DFT-PBEsol gives Ru substituting for Ir (site 1 of 2) in Ir2Si (Pnma) (1 in 16) a substitution energy of -0.1 eV.
DFT-r2SCAN gives monoclinic Ta6C5 (C2/m) a Ta–neighbour distance averaged over the 5 closest atoms of 2.208 angstrom.
vdW-DF2 predicts that a two-dimensional structure of monoclinic Hf5SSe8Te (Cm) (1L nanosheet) (remark: doubtful: it includes the strain energy of another functional's geometry) has a heat of formation of -1.2 eV atom⁻¹.
r2SCAN+D3(BJ) predicts that triclinic Pt4SeS5Te2 (P1) has a S–neighbour distance averaged over the 3 closest atoms of 2.436 angstrom.
DFT-r2SCAN gives phosphorus replacing selenium (PSe) (3-fold site) in tetragonal Co4InSe8 (I-4m2) (1 of 16 replaced) a cell parameter a of 7.247 angstrom, a unit-cell parameter c of 10.27 angstrom, an average bond length at the dopant site (3 nearest neighbors) of 2.148 angstrom and a ΔV_atom/V_atom of 0.630 %.
DFT (LDA) gives tetragonal Nb4Ru5Zn (101) (P4/mmm) (12.3 Å slab) a mean density of states in a window of roughly ±0.2 eV centred on EF of 0.610 states/eV per atom.
DFT-r2SCAN gives monoclinic Cu2ZrTe3 (C2/m) a cell parameter a of 20.55 angstrom, a b of 4.092 angstrom, a unit-cell parameter c of 7.359 angstrom, a calculated density of 6.535 g/cm³, an average nearest-neighbor distance of 2.619 angstrom and a conventional-cell β of 99.18 degrees.
TPSS gives tetragonal LaPtGaN (P4/nmm) a mean density of states in a window of roughly ±0.4 eV centred on EF of 0.339 states/eV per atom.